GFN1-xTB (tight binding) predicts that orthorhombic Ga₅AlP₆ (C222) ((001) in-plane biaxial strain of +2.4%) has a strain-induced change in total energy of 8.021 meV/atom and a half-trace of the in-plane stress tensor (compression negative) of 2.340 GPa.

PET-OMAD-S (machine-learned potential) gives zinc-blende BeSe (F-43m) (+2% uniaxial strain along [110], other dimensions held) a strain-induced change in total energy of 3.018 meV/atom and a stress along the uniaxial loading direction (positive for tension) of 2.846 GPa.

rigid-ion Morse (force field) gives θ-Al₂O₃ (+2.4% uniaxial deformation along [001]) a strain-induced change in total energy of 2.807 meV/atom and a stress along the uniaxial loading direction (positive for tension) of 3.732 GPa.

PET-MAD-S 1.6+D3(BJ) (machine-learned potential) gives hexagonal Na₃Ba₃BiP₂ (P6̄) (+3.6% shear, axes [0001] and [112̄0]) a strain-induced change in total energy of 3.330 meV/atom and a shear stress τ of 0.957 GPa.

LDA gives rhombohedral LaAgO₂ (R3̄m) (+2% axial strain along [0001] at fixed cross-section) a strain-induced change in total energy of 4.746 meV/atom and a stress along the uniaxial loading direction (positive for tension) of 4.007 GPa.

r²SCAN+rVV10 predicts that Al2SeS (P-6m2) (-2.25% biaxial strain in the (0001) plane, other dimensions held) has a strain-induced change in total energy of 11.06 meV/atom and a half-trace of the in-plane stress tensor (compression negative) of -3.463 GPa.

PBE+D3 gives monoclinic ordered Ge₀.₅Si₀.₅O₂ (C2) (-1.5% uniaxial deformation along [001]) a strain-induced change in total energy of 0.703 meV/atom and a stress along the uniaxial loading direction (positive for tension) of -1.056 GPa.

Tersoff (force field) gives Ge3Si (P3m1) (-2.25% biaxial strain in the (0001) plane) a strain-induced change in total energy of 13.89 meV/atom and a half-trace of the in-plane stress tensor (compression negative) of -4.646 GPa.